{"formula": "CdBe2Se3", "sg": "Fdd2", "case": "(010) surface", "xc": "band alignment in G0W0 (on r²SCAN's bands)", "ionisation energy by G0W0 at the most stable face [eV]": 6.97, "electron affinity by G0W0 [eV]": 3.13}
{"formula": "K2BaO2", "sg": "P-3m1", "case": "(0001) surface", "xc": "band alignment in G0W0 (on r²SCAN's bands)", "ionisation energy by G0W0 at the most stable face [eV]": 2.68, "electron affinity by G0W0 [eV]": -1.53}